DFT results

stannite Cu2CdGeSe4 (space group I-42m)
functional: evGW0@r2SCAN
computed band gap: 0.41 eV
measured: band gap = 1.2 eV (α, stannite type)

RbK₃Po₂ (space group P4̄m2)
functional: PBEsol+SOC
computed band gap: 0.99 eV

Mg₃Ti₄Al (space group P4/mmm), using the Mg₃Sc₄Al cell parameters
functional: HISS
computed band gap: 0.00 eV

MnRh (space group Pm-3m)
functional: optPBE-vdW
computed band gap: 0.00 eV

Pb₃Si₄Ge (space group Pm)
functional: DFT-r2SCAN
computed band gap: 0.00 eV

Hg3Al3S3I2Br (space group P31m)
functional: SOGGA
computed band gap: 1.01 eV

YPtSn (space group P63mc)
functional: DFT-r2SCAN
computed band gap: 0.00 eV

TiBiS₂ (space group P6̄m2), using the TiBiSe₂ cell parameters
functional: DFT-HSE06
computed band gap: 0.00 eV

MgPb3Sn2S6 (space group C2/m), at 4 GPa
functional: DFT-r2SCAN
remark: doubtful: the gap is so narrow that the bands may be crossed or inverted
computed band gap: 0.10 eV

Al₄P₂AsSb (space group R3m)
functional: DFT-HSE06
computed band gap: 0.93 eV

Ti₃CrN₄ (space group Pm3̄m)
functional: AM05
computed band gap: 0.00 eV

Pb3ZnSe2Te2 (space group R-3m)
functional: HSE03
computed band gap: 0.34 eV

MgHg2Se3 (space group Cmc21)
functional: BLYP
remark: doubtful: the gap is so narrow that the bands may be crossed or inverted
computed band gap: 0.07 eV

Ga3Al2N3Sb2 (space group R3m)
functional: DFT-r2SCAN
computed band gap: 0.00 eV

L10 AuCu, +2% [100] uniaxial strain, lateral dimensions fixed
functional: DFT-HSE06
computed band gap: 0.00 eV

SrPb3O4 (space group I4mm)
functional: DD-RSH-CAM
computed band gap: 3.25 eV

Ni₆GaAs (space group P4/mmm)
functional: DFT-HSE06
computed band gap: 0.00 eV

CoNi₇ (space group Fm3̄m)
functional: DFT-HSE06
computed band gap: 0.00 eV

Cs2AgCl (space group P4/mmm)
functional: evGW0@r2SCAN
computed band gap: 2.11 eV

GaInS2 (space group R3m)
functional: DFT-HSE06
computed band gap: 0.18 eV

Ir₆Zn₃Al₂Ga (space group Immm)
functional: DFT-HSE06
computed band gap: 0.00 eV

Ag₂ZnSnS₄ (space group I4̄2m), ε_biax = +1% in the (110) plane
functional: DFT (LDA)
remark: doubtful: the gap is so narrow that the bands may be crossed or inverted
computed band gap: 0.03 eV

BeZnTe₂ (space group Pmn2₁), under uniaxial strain of +1.2% in the [001] direction
functional: r2SCAN+D3(BJ)-ATM
computed band gap: 2.34 eV

Al₄BAs₃Sb₂ (space group R3m)
functional: PBE0
computed band gap: 0.50 eV